Simulation summary

- amorphous Ga-Zn oxide (Ga:Zn = 2:1), Ga atom (bonded to 4 O; 3.54 Å from the defect) at an O vacancy (charge 0; the missing O was bonded to 3 Ga; nearest metals Ga at 1.3 Å, Ga at 1.8 Å, Ga at 2.9 Å, Zn at 3.4 Å and Ga at 3.5 Å): HSE06 on r2SCAN geometries (remark: such values missed their lab check; a learned potential made the glass; includes a lasting rearrangement of the glass) quadrupole interaction constant C_Q of the ⁷¹Ga nucleus -26.6 MHz
- amorphous InGaZnO_x (In/Ga/Zn molar ratio 1/4/1), Ga atom (bonded to 5 O; 2.30 Å from the defect) at an O vacancy holding two H (charge +2; as one H on metal and a hydroxyl; the missing O was bonded to 2 Ga and 1 Zn; nearest metals Ga at 1.8 Å, Ga at 1.9 Å, Zn at 2.6 Å, Ga at 2.9 Å and Ga at 3.7 Å): LAK on r2SCAN geometries (remark: such values missed their lab check; a learned potential made the glass) quadrupole interaction constant C_Q of the ⁷¹Ga nucleus 10.3 MHz